crystal, symmetry, system, method, density of states N(E) averaged over approximately EF ± 0.4 eV [states/eV per atom]
Au4AgGa, P2/m, -, r2SCAN meta-GGA, 0.284
Ge14Sb2Se19, R3, far pair, rVV10, 0.407
trigonal Ba3Nb2TiO9, "P-3m1, trigonal", -, GGA-PBEsol, 0.235
orthorhombic HfFeP, "Pnma, orthorhombic", -, r²SCAN+SOC, 0.619
orthorhombic TiTaPtAl3, "Amm2, orthorhombic", -, HSE06 hybrid DFT, 0.327
cubic Cr23C6, "Fm-3m, cubic", "Fe_Cr defect (12-fold site), on 1 of 23 sublattice sites", r2SCAN meta-GGA, 0.757
WAs, Pnma, -, TPSS, 0.521
Ir5Ni, Pm, -, GGA-PBEsol, 1.339